DFT results

Crystal	System	Method	Remark	Quadrupole coupling C_Q of ⁶⁷Zn [MHz]	Field-gradient asymmetry η
amorphous InGaZnO4	Zn atom (bonded to 4 O; 2.71 Å from the defect) at an O vacancy (charge 0; the missing O was bonded to 1 Ga and 2 Zn; nearest metals Zn at 1.6 Å, Ga at 1.7 Å, Zn at 1.8 Å, Zn at 2.7 Å and Zn at 3.3 Å)	DFT-r2SCAN	such values missed their lab check; a learned potential made the glass	10.8	0.17